Simulation summary

DFT (PBEsol) predicts that CuNi6Co (P4/mmm) (+1.6% uniaxial deformation along [001], cell otherwise fixed) has a density of states within about 0.2 eV of the Fermi level of 1.189 states/eV per atom, a spin polarisation near the Fermi level of -71.98 %, a largest spin moment on one atom of 1.845 μB and an energy relative to the unstrained cell of 2.053 meV/atom.
DFT-LDA predicts that an ultrathin sheet of SnMoS2Se2 has a density of states within about 0.2 eV of the Fermi level of 0.587 states/eV per atom.
DFT (PBEsol) predicts that tetragonal dimolybdenum nitride (under biaxial strain of +2.4% in the (001) plane) has a density of states within about 0.2 eV of the Fermi level of 0.672 states/eV per atom, an energy relative to the unstrained cell of 21.29 meV/atom and a mean in-plane stress, positive in tension of 11.61 GPa.
LAK predicts that SnTiS3Te (P3m1) (under biaxial strain of -0.5% in the (0001) plane) (remark: doubtful) has a density of states within about 0.2 eV of the Fermi level of 0.153 states/eV per atom.
DFT (PBE) predicts that PtCo3Si4 (Amm2) (+1.5% biaxial strain in the (010) plane) has a density of states within about 0.2 eV of the Fermi level of 0.467 states/eV per atom, a spin polarisation near the Fermi level of -27.71 % and a largest spin moment on one atom of 0.575 μB.
PBE+D3(BJ) gives Sn4CuAs3 (P-6m2) a density of states within about 0.2 eV of the Fermi level of 0.465 states/eV per atom.
LDA+SOC predicts that NaAs (P4/mmm) has a density of states within about 0.2 eV of the Fermi level of 0.327 states/eV per atom and a mean Fermi velocity of 10.14 10⁵ m/s.
DFT (PBEsol) gives rutile chromium dioxide (P42/mnm) (uniaxial strain ε = +1.5% along [001]) a density of states within about 0.2 eV of the Fermi level of 0.243 states/eV per atom, a spin polarisation near the Fermi level of 100 %, a largest spin moment on one atom of 1.720 μB, an energy relative to the unstrained cell of 2.321 meV/atom and a uniaxial stress, positive in tension of 5.515 GPa.
r2SCAN meta-GGA predicts that cubic IrSrO3 has a density of states within about 0.2 eV of the Fermi level of 0.746 states/eV per atom.
DFT (PBEsol) gives fcc potassium a density of states within about 0.2 eV of the Fermi level of 0.757 states/eV per atom, a mean Fermi velocity of 8.118 10⁵ m/s, a Drude plasma energy (mean over directions) of 4.227 eV, a resistivity times mean free path, ρλ (mean over directions) of 21.81 10⁻¹⁶ Ω m² and an energy relative to the bcc structure of 1.99 meV/atom. Experiment gives K (Im-3m) a plasma energy of 3.84 eV (300 K, extrapolated from infrared, Drude fit from infrared).
r2SCAN meta-GGA predicts that Cu5Li (P6/mmm) has a density of states within about 0.2 eV of the Fermi level of 0.284 states/eV per atom.
r2SCAN meta-GGA gives CoTe (P63/mmc) (at 1 GPa) a density of states within about 0.2 eV of the Fermi level of 0.666 states/eV per atom and a mean Fermi velocity of 3.953 10⁵ m/s.